First-principles data

| crystal | space group | system | method | remark | result |
|---|---|---|---|---|---|
| monoclinic HfO2 | P21/c | N on O's site next to interstitial H, on the O site with 3 Hf neighbours at a mean 2.08 Å, net spin 1 μB at charge +3 and 0 μB at charge +2, in a metastable form at charge +3 | HSE06 hybrid DFT | it has rearranged away from the named sites; one charge is never the lowest (negative U); the pair isn't bound at some charges | mass-weighted displacement ΔQ between charge states +3 and +2 2.66 amu^½ Å; maximum atomic displacement between charge states +3 and +2 0.17 Å |
| quartz (SiO2) | P3_221, No. 154 | vacancy-Hf pair (VO–HfSi), total magnetic moment 0 μB for q = +2 and 1 μB for q = +1, metastable configuration at q = +1 | r2SCAN meta-GGA | it has rearranged away from the named sites; one charge is never the lowest (negative U); an unsure charge correction | mass-weighted displacement ΔQ between charge states +2 and +1 23.74 amu^½ Å; maximum atomic displacement between charge states +2 and +1 1.69 Å |
| wurtzite GaN | P6_3mc, No. 186 | Re incorporated on the Ga sublattice (ReGa), net magnetization 0 μB (q = +4), 1 μB (q = +3) | HSE06 hybrid DFT | an unsure charge correction | mass-weighted displacement ΔQ between charge states +4 and +3 1.42 amu^½ Å; maximum atomic displacement between charge states +4 and +3 0.07 Å |
| α-Al2O3 | R-3c, No. 167 | Rh interstitial defect (Rh_i), total magnetic moment 0 μB for q = +3 and 1 μB for q = +2, metastable configuration at q = +3 | HISS | - | mass-weighted displacement ΔQ between charge states +3 and +2 1.47 amu^½ Å; maximum atomic displacement between charge states +3 and +2 0.18 Å |
| vacant O site near the amorphous HfO2/monolayer WSe2 interface | - | within a-HfO2, 3.5 Å beyond interface 2, first shell of 4 Hf | HSE06+D3(BJ) | one site in one model; one charge is only metastable; a lower structure may be missing; this method missed its lab check; includes rebonding | mass-weighted displacement ΔQ between charge states +2 and 0 12.7 amu^½ Å |
| ZnGaInO4 | P2/m, No. 10 | O-H pair (O_i–H_i), cation-ordered structure, total magnetic moment 0 μB for q = +1 and 1 μB for q = 0, metastable configuration at q = +1 | HISS | one charge is never the lowest (negative U) | mass-weighted displacement ΔQ between charge states +1 and 0 9.52 amu^½ Å; maximum atomic displacement between charge states +1 and 0 1.30 Å |
| beta-Si3N4 | P63/m | Si on N's site next to a vacancy of N, on the N site with 3 Si neighbours at a mean 1.73 Å and the N site with 3 Si neighbours at a mean 1.74 Å, net spin 1 μB at charge +1 and 0 μB at charge 0, in a metastable form at charge 0 | HSE06 hybrid DFT | - | mass-weighted displacement ΔQ between charge states +1 and 0 1.51 amu^½ Å; maximum atomic displacement between charge states +1 and 0 0.19 Å |
| 4H-SiC | P63mc | interstitial B, net spin 1 μB at charge 0 and 0 μB at charge -1 | HISS | one charge is never the lowest (negative U) | mass-weighted displacement ΔQ between charge states 0 and -1 2.23 amu^½ Å; maximum atomic displacement between charge states 0 and -1 0.37 Å |
| monoclinic ZrO2 | - | Te incorporated on the O sublattice (TeO), oxygen site having 3 zirconium neighbours, mean distance 2.09 Å, excess of spin-up over spin-down worth 1 μB at charge +1 and 0 μB at charge 0 | r2SCAN meta-GGA | it has rearranged away from the named sites; one charge is never the lowest (negative U) | mass-weighted displacement ΔQ between charge states +1 and 0 3.22 amu^½ Å; maximum atomic displacement between charge states +1 and 0 0.19 Å |
| a Ge vacancy near the interface of SiO2 on Si0.75Ge0.25(001) strained to Si | - | 0.5 Å into the Si0.75Ge0.25 from interface 1, at a site bonded to 1 Ge + 3 Si | HSE06 hybrid DFT | one site in one model; one charge is only metastable; includes a wider rearrangement of the stack; a lower state of another sort isn't counted; this method missed its lab check; includes rebonding | mass-weighted displacement ΔQ between charge states 0 and -2 21.4 amu^½ Å |
| zinc-blende InP | - | Fe incorporated on the In sublattice (FeIn), net magnetization 5 μB (q = 0), 4 μB (q = -1) | r2SCAN meta-GGA | this level is far from its measurements | mass-weighted displacement ΔQ between charge states 0 and -1 1.25 amu^½ Å; maximum atomic displacement between charge states 0 and -1 0.03 Å |
| cubic GaAs | - | As-on-Ga antisite (AsGa), net magnetization 1 μB (q = +1), 0 μB (q = 0) | HSE06 hybrid DFT | this level is far from its measurements | mass-weighted displacement ΔQ between charge states +1 and 0 1.59 amu^½ Å; maximum atomic displacement between charge states +1 and 0 0.06 Å |
| zinc-blende SiGe | F-43m, No. 216 | vacancy-C pair (VSi–CSi), ordered alloy, total magnetic moment 1 μB for q = +1 and 0 μB for q = 0 | r2SCAN meta-GGA | the same atoms are lower as another defect; the spin is unsure; may be a broken-symmetry spin state; one charge would lose its carrier to a band | mass-weighted displacement ΔQ between charge states +1 and 0 3.51 amu^½ Å; maximum atomic displacement between charge states +1 and 0 0.22 Å |
| an O vacancy near the interface of SiO2 on Si(001) | - | 0.2 Å into the Si from interface 2, at a site bonded to 2 Si | HSE06 hybrid DFT | one site in one model; one charge is only metastable; this method missed its lab check; includes rebonding | mass-weighted displacement ΔQ between charge states +2 and 0 9.2 amu^½ Å |
| diamond cubic Si | Fd-3m, No. 227 | substitutional Ni (NiSi), net magnetization 0 μB (q = 0), 1 μB (q = -1) | r2SCAN meta-GGA | the spin is unsure | mass-weighted displacement ΔQ between charge states 0 and -1 2.28 amu^½ Å; maximum atomic displacement between charge states 0 and -1 0.14 Å |
| β-Ga2O3 | C2/m | Mn on Ga's site, on the Ga site with 6 O neighbours at a mean 2.00 Å, net spin 3 μB at charge +1 and 4 μB at charge 0 | HISS | - | mass-weighted displacement ΔQ between charge states +1 and 0 2.14 amu^½ Å; maximum atomic displacement between charge states +1 and 0 0.24 Å |
| bixbyite In2O3 | Ia-3 | Al on In's site, on the In site with 6 O neighbours at a mean 2.19 Å, net spin 1 μB at charge +1 and 0 μB at charge 0, in a metastable form at charge 0 | r2SCAN meta-GGA | - | mass-weighted displacement ΔQ between charge states +1 and 0 2.09 amu^½ Å; maximum atomic displacement between charge states +1 and 0 0.18 Å |
| interstitial H near the monoclinic ZrO2(001)/amorphous SiO2 interface | - | depth of 6.3 Å in amorphous SiO2 from interface 1, 1 O neighbor(s) in charge state +1, 1 Si neighbor(s) in charge state -1 | HSE06 hybrid DFT | one site in one model; a metastable level; this method missed its lab check; includes rebonding | mass-weighted displacement ΔQ between charge states +1 and 0 4.6 amu^½ Å |
| wurtzite AlN | P63mc | Y on Al's site next to a vacancy of Al, net spin 1 μB at charge -2 and 0 μB at charge -3, in a metastable form at charge -3 | HSE06 hybrid DFT | - | mass-weighted displacement ΔQ between charge states -2 and -3 2.13 amu^½ Å; maximum atomic displacement between charge states -2 and -3 0.31 Å |
| V_N defect in the interface region of Si3N4 on Si(111) | - | within a-Si3N4, 5.1 Å beyond interface 2, first shell of 3 Si | HSE06 hybrid DFT | one site in one model; a metastable level; not converged with the cell's size; this method missed its lab check; includes rebonding | mass-weighted displacement ΔQ between charge states 0 and -1 5.7 amu^½ Å |
| interstitial hydrogen near the interface between amorphous SiO2 and amorphous InGaZnO4 in model 2 | - | depth of 3.1 Å in amorphous InGaZnO4 from interface 1, 1 O neighbor(s) in charge state +1, 1 Zn neighbor(s) in charge state -1 | HSE06 hybrid DFT | one site in one model; one charge is only metastable; the glass itself may hold the carrier; its depth differs with its charge; this method missed its lab check; includes rebonding | mass-weighted displacement ΔQ between charge states +1 and -1 12.9 amu^½ Å |
| diamond-cubic Ge | Fd-3m, No. 227 | substitutional Au (AuGe), net magnetization 1 μB (q = 0), 0 μB (q = -1) | HSE06 hybrid DFT | the spin is unsure | mass-weighted displacement ΔQ between charge states 0 and -1 2.30 amu^½ Å; maximum atomic displacement between charge states 0 and -1 0.08 Å |
| O-vacancy defect near the Hf0.5Zr0.5O2(100) (orthorhombic)/SiO2 (amorphous) interface | - | within a-SiO2, 2.1 Å beyond interface 2, first shell of 2 Si | HSE06 hybrid DFT | one site in one model; not converged with the cell's size; this method missed its lab check; includes rebonding | mass-weighted displacement ΔQ between charge states +2 and 0 20.1 amu^½ Å |